DFT results

The (001) surface plane of BaMg2Bi2 (space group Pnma, no. 62) was studied in r²SCAN, where its surface energy equals 0.5 J/m².